Calculated properties

PW91 run on Co2 Ge2 Ni1 (11-20) surface [P3m1, #156], slab thickness = 5.7 Å finished: mean density of states in a window of roughly ±0.2 eV centred on E_F = 1.080 states/eV per atom
PBE run on RhCuAl4 [I422] (remark: doubtful) finished: mean density of states in a window of roughly ±0.2 eV centred on E_F = 0.390 states/eV per atom
r2SCAN run on CoNiCu [I4mm], (100) surface, 3.7 Å film finished: mean density of states in a window of roughly ±0.2 eV centred on E_F = 0.993 states/eV per atom, spin polarization near E_F = -67.67 %, maximum spin magnetic moment on a single atom = 2.035 μB
WC run on As1 Nb1 Si1, thin (100)-oriented layer, thickness t ≈ 10 Å finished: mean density of states in a window of roughly ±0.2 eV centred on E_F = 0.490 states/eV per atom
PBE run on Ge2 Ta1, thin (0001)-oriented layer, thickness ≈ 11 Å, Si substituted for the outermost Ge finished: mean density of states in a window of roughly ±0.2 eV centred on E_F = 0.645 states/eV per atom
PW91 run on SrPb [Cmcm], (010) surface, 18.6 Å film finished: mean density of states in a window of roughly ±0.2 eV centred on E_F = 0.434 states/eV per atom
PBEsol run on Nb1 Si4 Ti1 (110) surface [F222, #22], slab thickness = 4.1 Å finished: mean density of states in a window of roughly ±0.2 eV centred on E_F = 0.635 states/eV per atom
r²SCAN+D3(BJ) run on CsCl-type LiAg [Pm-3m], (110) surface, 11.1 Å film finished: mean density of states in a window of roughly ±0.2 eV centred on E_F = 0.287 states/eV per atom